First-principles data

Formula & System & Method & Remark & Defect charge q stable over the whole Si0.75Ge0.25 bandgap [e] \\
\hline
Si dangling bond (backed by two Si and one O) with added Br near the interface of SiO2 on Si0.75Ge0.25(001) strained to Si & at a depth of 0.8 Å in the Si0.75Ge0.25 from interface 2 & HISS & one site in one model; shallow levels aren't counted; a lower structure may be missing & 0.00 \\